Computed values

r²SCAN run on La4Zn3O9 (P21/c) finished: volume = 15.8 Å3/atom
r²SCAN run on TbScS3 (Pnma), (101) surface finished: γ_surf = 0.78 J m-2
r²SCANh run on NbGe32Si31 (P-43m) finished: enthalpy of formation = 0.05 eV atom⁻¹
r²SCAN run on Pa3Mn2Al3 (C2/m) finished: enthalpy of formation = -0.23 eV atom⁻¹
r²SCAN run on CuPtAsSe2 (Cmc21) finished: compression modulus = 106 GPa
r²SCAN+rVV10 run on ScWN2 (P-1) finished: compression modulus = 300 GPa
r²SCANh run on Ag18BiIn8Al9O36 (P-3m1) finished: net spin moment = 0.00 μB/atom
r²SCAN run on Si6O11(C4H10N2)(OH)2 (C2/c), (10-1)-oriented surface (remark: perhaps lowered by a distortion) finished: γ_surf = 1.78 J m-2
r²SCAN run on Pt2Cu13 (P-1) finished: net spin moment = 0.00 μB/atom
r²SCAN+rVV10 run on Bi2MoO6 (C2/m) finished: net spin moment = 0.00 μB/atom
r²SCAN run on CaPdSn2 (Cmcm) finished: enthalpy of formation = -0.69 eV atom⁻¹
r²SCAN+rVV10 run on PbMg8Zn3Te12 (P1) finished: modulus of rigidity = 11 GPa, elastic modulus (E) = 29 GPa